Simulation summary

S₂Br₂ (#41) by r²SCAN+D4 → bulk elastic modulus 9 GPa